DFT results

With GGA-PBEsol, we obtain for Al2PSb (space group P3m1, #156) (biaxially strained by +3% in the (0001) plane, cell otherwise fixed) (remark: without LO-TO splitting) a highest optical phonon frequency at Γ of 391 cm-1.

Calculations on Hf3Ag (space group P4/mmm, #123) with GGA-PBEsol (remark: without LO-TO splitting) yield a highest optical phonon frequency at Γ of 158 cm-1.

Calculations on ZrIrCoAl (space group F-43m, #216) ((001) plane strained biaxially by -1.2%) with GGA-PBEsol (remark: without LO-TO splitting) yield a highest optical phonon frequency at Γ of 299 cm-1.

Calculations on TiCuAl4 (space group I4/mmm, #139) with EAM (force field) (remark: without LO-TO splitting) yield a highest optical phonon frequency at Γ of 331 cm-1.